Simulation summary

1. Pb4SSeTe2 in C2/m, No. 12: HSE calculated electronic band gap 0.80 eV
2. ScF3 (scandium fluoride) in P-3m1, No. 164, at 12 GPa: DFT-LDA calculated min. direct gap 5.947 eV
3. Ag9In2Bi in P2/m, No. 10: r²SCAN E_f 0.01 eV atom⁻¹
4. GeInSbS4 in I-4m2, No. 119: RPBE E_f -0.18 eV atom⁻¹
5. TiWSi4 in Amm2, -2.4% biaxial strain in the (001) plane: PET-OMat-S (machine-learned potential) volume per atom 13.9 Å³ per atom
6. NbGeSb in P4/nmm, +3% uniaxial strain along [110]: GGA-PBEsol unit-cell parameter a 3.751 Å, cell length c 8.133 Å, density 8.344 g/cm³, average distance from each atom to its closest neighbor 2.733 Å, minimum first-shell distance around Ge 2.610 Å, longest center-to-vertex distance in the Ge coordination polyhedron 2.741 Å
7. Cu2GaAlO4 in P-3m1, No. 164: GW (G0W0 from PBE) calculated min. direct gap 3.509 eV
8. AgV2F7 in C2/c, No. 15: PBE+U E_f -2.83 eV atom⁻¹